| Formula | Case | Functional | Remark | Result |
|---|---|---|---|---|
| single Mn adatom at a densely packed step edge of Ag(100) | - | RPBE | the same calculation in r2SCAN+rVV10 missed its lab check on barriers | hop barrier on the terrace at the top of the step 0.452 eV; Ed for hopping along the lower side of the step edge 0.313 eV; hopping barrier for interlayer transport down the step, measured from the upper-edge site 0.575 eV; EES (hopping), descent saddle relative to terrace saddle 0.193 eV; step-descent barrier by exchange, from the upper step edge 0.235 eV; Ehrlich–Schwöbel barrier via atomic exchange (saddle-point energy at the step minus that on the terrace) -0.147 eV |
| alpha-Ga₂O₃ | cobalt incorporated on the gallium sublattice | HSE | this method missed its lab check on levels | ZPL position for electron capture by a center of charge +1 3.47 eV; Franck–Condon relaxation energy on electron trapping by the +1 charge state 0.77 eV; mean energy of the phonons coupled to electron capture by a center of charge +1 73 meV; lower limit of the Huang-Rhys parameter for electron capture at q = +1 10.5; classical CC-diagram barrier to nonradiative electron trapping by a defect of charge +1 2.36 eV; PL peak position for radiative electron capture by the +1 charge state 2.70 eV |